First-principles data

PdGeS3 in #12, point defect Cl_S, Wyckoff 4i, at 0.13 0 0.97 in direct coordinates by r2SCAN+rVV10 with HSE06 band edges => no-phonon line energy for hole trapping by the defect in charge state 0 1.77 eV, dFC (hole capture, initial charge state 0) 0.69 eV, mean phonon energy of the q → q + 1 hole-capture transition with q = 0 23 meV, lower limit on the Huang–Rhys factor for hole capture by a center of charge 0 30.7, ΔEb (classical, nonradiative hole capture, q = 0) 0.41 eV, emission peak energy for radiative hole capture in charge state 0 1.07 eV
WSr3N4 in #31, point defect Ce_Sr, 4b site (0.24, 0.33, 0.5), under growth conditions most favorable to the defect by r2SCAN with HSE06 band edges (remark: further charges may be stable) => E_form (EF at midgap) 0.49 eV
Al3LiCs2F12 in #166, point defect V_Li by r2SCAN with HSE06 band edges (remark: further charges may be stable) => number of unpaired electrons in the 0 charge state 1, number of unpaired electrons in the -1 charge state 0.00
ScY2N3 in #164, point defect O_N, 1b site (0, 0, 0.5) by r2SCAN with HSE06 band edges (remark: further charges may be stable; Its formation energy is below zero at every Fermi level, so either the crystal takes up this defect in bulk, or a competing phase that would limit it isn't listed) => (0/1+) level relative to the valence band maximum 0.99 eV, (0/1+) level's depth below the conduction band minimum 0.00 eV
AlMo4S8 in F-43m, (111) surface, ending in Mo over 3 S, from the bulk band edges by r²SCAN => CBM depth below vacuum 3.27 eV
WSrBa2O6 in #12, point defect V_O, 8j, frac. coords. 0.04 0.27 0.32 by r2SCAN with HSE06 band edges (remark: further charges may be stable) => number of unpaired electrons in the +2 charge state 0.00, number of unpaired electrons in the +1 charge state 1
Rh3Y2Ge5(110) surface in #72, terminated by a half-occupied layer of Rh, with Ge beneath by r²SCAN => mean of the two principal surface stresses (tension positive) 0.9 N/m
Be2ZnS3 in #43, point defect H_i, under the most favorable growth conditions for the defect by r2SCAN with HSE06 band edges => energy of formation for net charge +1 with the electron chemical potential at the VBM 0.42 eV, energy of formation for net charge 0 with the electron chemical potential at the VBM 3.18 eV, energy of formation for net charge -1 with the electron chemical potential at the VBM 4.98 eV